- monoclinic ZrO2 (space group P21/c), F on O's site next to N on O's site, charge +1, spin 1/2, on the O site with 3 Zr at a mean 2.09 Å and the O site with 3 Zr at a mean 2.09 Å, about C1 symmetry, nucleus: Zr with 5 O at 2.04 to 2.23 Å, 1 F at 2.20 Å and 1 N at 2.20 Å, 2.2 Å from the atom with the most spin: r²SCAN on HSE06 geometries (remark: this charge is never the stable one) e²qQ/h (⁹¹Zr) -36.2 MHz, integrated spin magnetization in the atom's Voronoi volume -0.011 electrons
- ZrHfO4 (space group Pc), substitutional Ta on the Hf site (Ta_Hf), polar orthorhombic phase, Hf and Zr in alternate (001) planes, charge -1, spin 1, about C1 symmetry, nucleus: Zr with 7 O at 2.05 to 2.33 Å, 3.36 Å from the atom with the most spin: DD-PBE0 on HSE06 geometries (remark: not checked against measurements) e²qQ/h (⁹¹Zr) 18.9 MHz